| crystal | symmetry | case | functional | remark | surface energy [J m⁻²] |
|---|---|---|---|---|---|
| ZnIn2SnP4 | I-42m | (110) surface | r2SCAN+rVV10 | - | 0.90 |
| (100)-oriented CF<sub>4</sub> surface | C2/c, no. 15 | - | r2SCAN+rVV10 | - | 0.09 |
| (101)-oriented Na<sub>2</sub>BSO<sub>4</sub>F<sub>3</sub> surface | P-1, no. 2 | - | r²SCAN | - | 0.26 |
| Ba2ZnSe3 | Pnma | (110) surface | r2SCAN+rVV10 | - | 0.63 |
| (221)-oriented L12 Ir<sub>3</sub>Ta surface | Pm-3m, no. 221 | - | r²SCAN | - | 3.22 |
| (001)-oriented K2NiF4-type CoK<sub>2</sub>F<sub>4</sub> surface | - | - | r²SCAN | - | 0.23 |
| (10-10)-oriented ZnBaO<sub>2</sub> surface | P3<sub>1</sub>21, no. 152 | - | r²SCAN | - | 0.98 |
| (112)-oriented WCaO<sub>4</sub> surface | I4<sub>1</sub>/a, no. 88 | - | r²SCAN | - | 0.67 |
| (001)-oriented Fe<sub>4</sub>Mn surface | Fmmm, no. 69 | - | r²SCAN | - | 2.12 |
| AgAlO2 | P63/mmc | (20-21) surface | r2SCAN+rVV10 | may be polar | 1.51 |
| Fe13Rh3 | P4/mmm | (112) surface | r²SCAN | - | 2.56 |
| (11-1)-oriented TaZr<sub>2</sub>C<sub>2</sub> surface | C2/c, no. 15 | - | r²SCAN | - | 2.36 |
| Au5Tl | P6/mmm | (11-20) surface | r²SCAN | - | 0.68 |
| (10-2)-oriented C<sub>6</sub>H<sub>5</sub>OF surface | P2<sub>1</sub>, no. 4 | - | r2SCAN+rVV10 | - | 0.12 |
| (101)-oriented Ta<sub>4</sub>Ba<sub>4</sub>O<sub>11</sub> surface | P4/mmm, no. 123 | - | r²SCAN | perhaps lowered by a distortion | 1.33 |
| (100)-oriented ScCuSe<sub>2</sub> surface | Pnma, no. 62 | - | r2SCAN+rVV10 | - | 0.59 |
| La2SnSe | R-3m | (10-14) surface | r2SCAN+rVV10 | - | 0.71 |
| (100)-oriented ZnCdTe<sub>2</sub> surface | I-42d, no. 122 | - | r2SCAN+rVV10 | - | 0.50 |
| (11-1)-oriented Zn<sub>2</sub>Si<sub>2</sub>As<sub>3</sub>P surface | C2, no. 5 | - | r²SCAN | - | 0.81 |
| (001)-oriented NbIrSr<sub>2</sub>O<sub>6</sub> surface | C2/m, no. 12 | - | r²SCAN | - | 1.63 |
| Ca2Zn7Al | P-4m2 | (100) surface | r²SCAN | - | 1.07 |
| (210)-oriented P<sub>4</sub>O<sub>7</sub>Se surface | P2<sub>1</sub>/c, no. 14 | - | r2SCAN+rVV10 | - | 0.18 |
| (010)-oriented In<sub>6</sub>Ba surface | Cmmm, no. 65 | - | r²SCAN | - | 0.33 |
| (310)-oriented GaCo<sub>4</sub>Fe surface | C2/m, no. 12 | - | r²SCAN | - | 2.09 |
| (112)-oriented InAgI<sub>4</sub> surface | I-4, no. 82 | - | r2SCAN+rVV10 | - | 0.19 |
| (11-22)-oriented Fe<sub>7</sub>Mn<sub>2</sub> surface | P-3m1, no. 164 | - | r²SCAN | - | 2.24 |
| (111)-oriented BaSeF surface | C2/m, no. 12 | - | r2SCAN+rVV10 | - | 0.47 |
| (013)-oriented MoNb<sub>2</sub>Hf surface | Immm, no. 71 | - | r²SCAN | - | 2.36 |
| (0001)-oriented AlFe<sub>2</sub>Tb surface | P-3m1, no. 164 | - | r²SCAN | - | 1.71 |
| (11-21)-oriented FeSc<sub>6</sub>As<sub>2</sub> surface | P-62m, no. 189 | - | r²SCAN | - | 1.29 |
| (01-18)-oriented Ba<sub>3</sub>Sb<sub>2</sub>O<sub>8</sub> surface | R-3m, no. 166 | - | r²SCAN | - | 0.67 |
| (01-18)-oriented Fe<sub>8</sub>TiZr<sub>3</sub> surface | R3m, no. 160 | - | r²SCAN | - | 2.51 |